Within RPBE on r2SCAN geometries, Ag diffusion by exchange with a vacancy in orthorhombic TiSi2 (space group Fddd) (substituting for Si, as a complex with a vacant Si site, axes ordered a < b < c) (remark: the same calculation in r2SCAN missed its lab check) is found to have an activation energy of diffusion at a fixed vacancy concentration of 0.43 eV.